Calculated properties

NiTa2Se6 [C2/m]; DFT-PBEsol (remark: doubtful: it includes the strain energy of another functional's geometry); ΔH$_{f}$ -0.65 eV per atom
Ti$_{2}$V$_{4}$MoWSi$_{4}$ [Cm]; BEEF-vdW; ΔH$_{f}$ -0.25 eV per atom